Calculated properties

Calculations on 8H-SiC with G0W0@r2SCAN, with spin-orbit coupling where it matters, at 300 K yield a valence-band density of states mass from G₀W₀ of 1.79 m₀.